{"compound": "O-site N with added F close to the a-SiO2/a-InGaZnO4 interface", "system": "1.3 Å into the amorphous InGaZnO4 from interface 1", "method": "HSE06", "remark": "one site in one model; a metastable level; the glass itself may hold the carrier; includes a wider rearrangement of the stack; its depth differs with its charge; this method missed its lab check", "Et − Ev (0/-1), a-InGaZnO4 [eV]": 2.12}